Tb2V6MnAu in No. 99 was studied in DFT (PBE), where its a equals 3.872 Å and its c-axis lattice parameter equals 11.71 Å.